DFT results

According to r²SCAN+rVV10, stannite-type Cu2MgSnS4 has a lattice thermal conductivity along a at 300 K by the Boltzmann equation in r2SCAN of 6.66 W/(m K), a lattice thermal conductivity along b at 300 K by the Boltzmann equation in r2SCAN of 6.66 W/(m K), a lattice thermal conductivity along c at 300 K by the Boltzmann equation in r2SCAN of 5.84 W/(m K), a free path beyond which half of the heat is carried at 300 K by the Boltzmann equation in r2SCAN of 122.5 nm, a mean lattice thermal conductivity with one isotope of each element at 300 K by the Boltzmann equation in r2SCAN of 6.45 W/(m K) and a share of the heat-carrying phonons' scattering that is by four-phonon collisions at 300 K by the Boltzmann equation in r2SCAN of 17.9 %.